Simulation summary

formula; space group; case; theory; result; measured
body-centered cubic W; -; (110) slab, t_film = 6.7 Å; PW91; work function 4.9 eV; work function = 5.1 eV (single crystal, (110) face, relative to W foil reference taken as 4.55 eV)
2H-SiC; P63mc; (10-10) surface, 13.3 Å film, hydrogen-capped; DFT (LDA); electron affinity 2.7 eV; -
Ge3Sn; C2/m; (110) surface, 11.9 Å film, hydrogen-capped; DFT-PBEsol; E_vac − E_VBM 4.4 eV; -
α-ZrSi; Pnma; -; DFT-PBE; DOS within ~0.2 eV of EF 0.263 states/eV per atom; -